formula, symmetry, system, functional, volume per atom [Å3/atom]
ordered Hf0.25Ti0.25Zr0.5O2, I-42m, "(001) biaxial strain, ε = +1.5%", PBEsol+U, 11